DFT results

At the HSE06 hybrid DFT level, an O vacancy near the monoclinic-HfO2(001)/amorphous-SiO2 interface (distance from interface 1 into m-HfO2: 5.9 Å, site bonded to 3 hafnium atoms) (remark: one site in one model; this method missed its lab check) shows a transition level above valence band of monoclinic HfO2 (+2/+1) of 3.57 eV, a transition level below conduction band of monoclinic HfO2 (+2/+1) of 2.11 eV, a transition level above valence band of amorphous SiO2 (+2/+1) of 4.13 eV, a transition level below conduction band of amorphous SiO2 (+2/+1) of 3.34 eV, a transition level above valence band of monoclinic HfO2 (+1/0) of 4.05 eV and a transition level below conduction band of monoclinic HfO2 (+1/0) of 1.63 eV.